Simulation summary

Within DFT-PBEsol, KLiTa2O6 (R3) is found to have an atomic volume of 12.3 A^3/atom.
Within DFT-PBEsol, CsNaNb2O6 (P4/mmm) is found to have a Hill shear modulus of 108.5 GPa, an E_VRH of 272.3 GPa, a second-order elastic constant C11 of 335.6 GPa, a second-order elastic constant C12 of 139.9 GPa and a second-order elastic constant C13 of 83.38 GPa.
Within rev-vdW-DF2, SnSiP2 (R3m) is found to have a theoretical density of 3.378 g/cm³, a mean nearest-neighbour (NN) spacing of 2.340 angstrom, a lattice parameter a of 3.701 angstrom, a lattice constant c of 25.94 angstrom and a Sn-site bond length averaged over the 3 nearest neighbours of 2.568 angstrom.
HfPtS4 (P2/m) ((100) in-plane biaxial strain of +3%) was studied in r²SCAN+D3(BJ), where its calculated E_gap equals 0.80 eV.